{"formula": "stannite Cu2ZnGeSe4", "sg": "I-42m", "case": "Sn substituting for Zn, 1 in 4", "xc": "hybrid DFT (HSE06)", "theoretical E_gap (HOMO-LUMO) [eV]": 0.000}
{"formula": "CuB4O7", "sg": "Cmcm", "xc": "hybrid DFT (HSE06)", "theoretical E_gap (HOMO-LUMO) [eV]": 4.122, "maximum local spin moment [μ_B]": 0.795}
{"formula": "hexagonal ZrSSe", "sg": "P63mc, No. 186", "case": "bismuth on the sulfur site (Bi_S), 1-in-8 replacement", "xc": "rVV10", "theoretical E_gap (HOMO-LUMO) [eV]": 0.000}
{"formula": "chalcopyrite zinc tin arsenide", "case": "gold on the tin site (Au_Sn), 25% Au substitution", "xc": "MS1", "theoretical E_gap (HOMO-LUMO) [eV]": 0.000}
{"formula": "monoclinic HgCd5Se6", "sg": "Cm, No. 8", "case": "zinc on the cadmium site (Zn_Cd) (site 4 of 5), 1-in-15 replacement", "xc": "optB88-vdW", "theoretical E_gap (HOMO-LUMO) [eV]": 0.191}
{"formula": "tetragonal In7AsSb6", "sg": "I-4m2, No. 119", "xc": "SG4", "theoretical E_gap (HOMO-LUMO) [eV]": 0.000}
{"formula": "orthorhombic Zn2CdS2Te", "sg": "Imm2, No. 44", "case": "copper on the zinc site (Cu_Zn), 25% Cu substitution", "xc": "DD-RSH-CAM", "theoretical E_gap (HOMO-LUMO) [eV]": 0.000}
{"formula": "chalcopyrite ZGP", "case": "cobalt on the zinc site (Co_Zn), 1-in-8 replacement", "xc": "DFT (PBEsol)", "theoretical E_gap (HOMO-LUMO) [eV]": 0.000}
{"formula": "monoclinic Ga7As3Sb4", "sg": "Cm, No. 8", "xc": "r2SCAN+SOC", "theoretical E_gap (HOMO-LUMO) [eV]": 0.000}
{"formula": "Ge11Si", "sg": "C2", "xc": "DFT-LDA", "theoretical E_gap (HOMO-LUMO) [eV]": 0.068}
{"formula": "alpha-PbO2-type germanium oxide", "sg": "Pbcn, No. 60", "case": "beryllium on the germanium site (Be_Ge), 1-in-16 replacement", "xc": "hybrid DFT (HSE06)", "remark": "doubtful: the k-mesh, or the interpolation on it, may be too coarse", "theoretical E_gap (HOMO-LUMO) [eV]": 0.124}
{"formula": "rhombohedral ordered Sn0.25Ge0.75Te", "sg": "R3m, No. 160", "xc": "rev-vdW-DF2", "theoretical E_gap (HOMO-LUMO) [eV]": 0.148}
{"formula": "TiSnS2Se2", "sg": "P3m1", "case": "neutral Ti vacancy (site 2 of 2), 48-atom cell", "xc": "r2SCAN+D3(BJ)", "remark": "doubtful: the cell, or its vacuum, may be too small for this result", "theoretical E_gap (HOMO-LUMO) [eV]": 0.115}
{"formula": "tetragonal SrRbSb", "sg": "P4/nmm, No. 129", "case": "silicon on the antimony site (Si_Sb), 1-in-8 replacement", "xc": "AM05", "theoretical E_gap (HOMO-LUMO) [eV]": 0.000}
{"formula": "rhombohedral ordered In0.625Al0.375As0.5Sb0.5", "sg": "R3m, No. 160", "case": "neutral oxygen at an interstitial site (O_i), 48 atoms per supercell", "xc": "r2SCAN+rVV10", "theoretical E_gap (HOMO-LUMO) [eV]": 0.000}
{"formula": "tetragonal cuprous aluminum chloride", "sg": "I-4, No. 82", "case": "zinc on the copper site (Zn_Cu), 12.5% Zn substitution", "xc": "DD-r2SCANH", "theoretical E_gap (HOMO-LUMO) [eV]": 3.430, "M_tot per cell [μ_B]": 1, "maximum local spin moment [μ_B]": 0.487}
{"formula": "L12 SnPd3", "case": "antimony on the palladium site (Sb_Pd), 1-in-24 replacement", "xc": "hybrid DFT (HSE06)", "theoretical E_gap (HOMO-LUMO) [eV]": 0.000}
{"formula": "titanite-type CaGe2O5", "sg": "C2/c", "case": "P substituting for Ge (6-fold site), 1 in 8", "xc": "DFT (r2SCAN)", "theoretical E_gap (HOMO-LUMO) [eV]": 0.000}
{"formula": "orthorhombic Pb6SSe3Te2", "sg": "Pmm2, No. 25", "xc": "DFT (PBEsol)", "theoretical E_gap (HOMO-LUMO) [eV]": 0.133}
{"formula": "GaAl7N4P4", "sg": "Cm", "case": "neutral P vacancy (site 4 of 4), 48-atom cell", "xc": "DFT (r2SCAN)", "theoretical E_gap (HOMO-LUMO) [eV]": 0.000}
{"formula": "trigonal ThNa2F6", "sg": "P-31m, No. 162", "case": "neutral sodium vacancy (V_Na), 27 atoms per supercell", "xc": "PBEsol0", "theoretical E_gap (HOMO-LUMO) [eV]": 0.000, "M_tot per cell [μ_B]": 1, "maximum local spin moment [μ_B]": 0.080}
{"formula": "monoclinic AlGa2AsSb2", "sg": "P2, No. 3", "case": "tin on the antimony site (Sn_Sb) (site 3 of 3), 1-in-8 replacement", "xc": "DD-RSH-CAM", "theoretical E_gap (HOMO-LUMO) [eV]": 0.000}
{"formula": "monoclinic ordered In2S1.5Se1.5", "sg": "Cm, No. 8", "case": "neutral indium vacancy (V_In) (site 4 of 4), 30 atoms per supercell", "xc": "DFT (PBEsol)", "theoretical E_gap (HOMO-LUMO) [eV]": 0.190}
{"formula": "rhombohedral ordered PbSnSe0.5Te1.5", "sg": "R3m, No. 160", "case": "antimony on the tellurium site (Sb_Te) (next to 6 Sn), 16.7% Sb substitution", "xc": "hybrid DFT (HSE06)", "theoretical E_gap (HOMO-LUMO) [eV]": 0.000}